1. Al$_3$BC (space group P6$_3$/mmc, no. 194): DFT (r2SCAN) effective mass of electrons 0.27 m_e
2. Au$_3$Rb$_7$O$_2$ (space group I4/mmm, no. 139): DFT (r2SCAN) effective mass of electrons 0.57 m_e